First-principles data

When AuRhO₂ in R3̄m ([11̄00], [0001] shear strain component = +5.4%) is calculated with PBEsol (remark: doubtful: two programs disagree under PBEsol), the hole conductivity effective mass (directional harmonic mean) is 2.135 m_e and the 50th-percentile optical transition energy is 2.651 eV.